First-principles data

Crystal	Symmetry	Theory	Unit-cell edge length a [angstrom]	Cell parameter along the b axis [angstrom]	c [angstrom]	α [deg]	Unit cell parameter beta [deg]	Angle between the a and b axes [deg]
CsCuS6	P-1	DFT (r2SCAN)	7.301	10.864	11.273	74.45	84.77	77.93